* Ca-Ga-Al compound CaGa2Al2 in P4/nmm, (100) slab, t_film = 8.6 Å: MGGAC E_vac − E_F 4.03 eV